First-principles data

r2SCAN gives a Zn atom (bonded to 4 O; 3.01 Å from the defect) at an O vacancy (charge +2; the missing O was bonded to 3 In; nearest metals In at 2.1 Å, In at 2.2 Å, In at 2.2 Å, Zn at 3.0 Å and In at 3.2 Å) in amorphous InGaZnO4 (remark: not checked against measurements; a learned potential made the glass; without the cell's charged background, about 0.2 eV higher per unit of positive charge; with the core hole its sign may differ) an initial-state contribution to the Zn 1s binding energy shift from the average over Zn atoms in the defect-free film of 0.25 eV and a Zn 1s binding energy shift without final-state effects, relative to the same atom in the absence of the defect of 0.16 eV.